When AuNi2IO6 [R3] is calculated with PBEsol (remark: doubtful: the cells may be in different spin or electronic states, so their differences needn't come from the stated change), the net magnetization is 0.19 μB/atom.